Calculated properties

Formula, Symmetry, System, Method, Result
Ru₅Rh₃Co₄, "P3m1, trigonal", "copper-on-cobalt substitution (Cu_Co) (next to 6 Co, 3 Rh and 3 Ru), 6.25% Cu doping", PBEsol, lattice parameter a 2.650 Å; lattice constant c 24.79 Å; mean distance between the dopant and its 12 nearest neighbours 2.611 Å; ΔV_atom/V_atom 0.251 %
Co3Pd2CuSe8, R3m, "Pt substituting for Pd (4-fold site), 1 in 4", r2SCAN, lattice parameter a 7.083 Å; lattice constant c 17.93 Å; mean distance between the dopant and its 4 nearest neighbours 2.421 Å; ΔV_atom/V_atom -0.137 %